First-principles data

1. Ga2B2AsP3 (Pm), on the lattice of Al2B2AsP3: SevenNet-l3i5 (machine-learned potential) (remark: without LO-TO splitting) highest zone-center phonon 673 cm-1